Computed values

Compound  Symmetry  System  Functional  Calculated smallest direct gap [eV]
KLuO2 (11-20)  R-3m, rhombohedral  d_slab = 5.0 Å  hybrid DFT (HSE06)  2.768